First-principles data

formula	space group	case	functional	remark	result	expt.
MnFe2CoNi	Fmm2	-	GGA-PBEsol	-	V/N 10.7 Å^3/atom	-
AsGeHK2	P21/m, monoclinic	using the Rb2AsGeH cell parameters	vdW-DF-cx	-	theoretical minimum direct band gap 0.324 eV	-
As3GaPSb3	Cm, monoclinic	-	GGA-PBEsol	-	calculated density 5.564 g/cm^3; ⟨dNN⟩ 2.572 angstrom; unit-cell edge length a 16.31 angstrom; unit-cell edge length b 3.916 angstrom; unit cell dimension c 6.580 angstrom; ∠(a, c) of the conventional cell 101.2 deg	-
HfO6Sr2Zr	Fm-3m, cubic	-	r²SCAN	-	me* 0.51 m₀	-
CuFeGa2Ir2Ti2	P-4m2, tetragonal	P-4m2 site ordering, fraction of unlike pairs = 100%	r²SCAN	-	density of states within about 0.4 eV of the Fermi energy 0.502 states/eV per atom	-
Br2SSr2	R-3m, rhombohedral	-	r²SCAN+rVV10	-	V/N 32.6 Å^3/atom	-
AlCuSe2	Pmn21, orthorhombic	-	GGA-PBEsol	-	calculated density 4.795 g/cm^3; ⟨dNN⟩ 2.357 angstrom; unit-cell edge length a 3.967 angstrom; unit-cell edge length b 7.826 angstrom; unit cell dimension c 5.544 angstrom; average distance from the Se site to its 4 nearest neighbors 2.412 angstrom	AlCuSe2 (chalcopyrite, I-42d): density 4.7 g/cm³
β-O	R-3m, rhombohedral	(0001) in-plane biaxial strain of +2%	rVV10	doubtful	directionally averaged hole effective mass (harmonic mean) 4.267 m₀	-
Al2OSr6	Fm-3m, cubic	using the Sr6In2O cell parameters	HSE	-	theoretical band gap 0.00 eV	-
Ge2Ni2RuW	P4mm, tetragonal	-	optPBE-vdW	doubtful: it includes the strain energy of another functional's geometry	heat of formation 0.06 eV per atom	-
PbSnSTe	P21/m	-	GGA-PBEsol	-	V/N 28.1 Å^3/atom	-
SSnTe	P-6m2, hexagonal	-	rev-vdW-DF2	-	density of states within about 0.2 eV of the Fermi energy 0.457 states/eV per atom	-
AgFe4Hf	F-43m, cubic	-	PBEsol+DMFT	-	largest lasting magnetic moment of any d shell in the paramagnetic regime 1.507 μ_B; instantaneous d-shell moment (maximum over sites) 2.239 μ_B; mass enhancement m*/m 3.554	-
LuScP2	R-3m	-	r²SCAN	-	V/N 20.0 Å^3/atom	-
CaIrO3-type Fe2O3	-	(001) in-plane biaxial strain of -0.8%	MACE-MPA-0 (machine-learned potential)	-	strain energy Es 1.347 meV/atom; average in-plane stress (σxx + σyy)/2 (tensile > 0) -2.694 GPa	-
BaCaAsH	P63mc	on the lattice of BaCaPH	evGW0@PBEsol	-	theoretical minimum direct band gap 2.719 eV	-
Zr2MnRh	Immm	-	r²SCAN	-	density of states within about 0.4 eV of the Fermi energy 0.489 states/eV per atom; E − E(P4/mmm order, 33% unlike pairs) 43.02 meV/atom	-
Bi4LiNb3O14	C2/c, monoclinic	applied [001]–[010] shear of +4.5%	DSH+SOC	-	theoretical minimum direct band gap 4.547 eV	unstrained Bi4LiNb3O14 (C2/c): band gap 3.0 eV
CFe7InN	P4/nmm, tetragonal	-	MACE-MPA-0 (machine-learned potential)	-	heat of formation 0.05 eV per atom	-
Kr	Fm-3m, cubic	-	HSE06+D3	doubtful	directionally averaged hole effective mass (harmonic mean) 2.671 m₀	-
WAl5	R32	-1% biaxial strain in the (10-10) plane	OFR2	-	V/N 14.8 Å^3/atom	-
BiCl6KMn	P312, trigonal	-	GGA-PBEsol	-	magnetic moment per atom 0.56 μB/atom	-
Ta2Re	I4/mmm	-	HSE12	without LO-TO splitting	highest optical phonon frequency at Γ 225 cm-1	-
TaRhCu2Ni2	Imm2	-	HSE	-	theoretical band gap 0.00 eV	-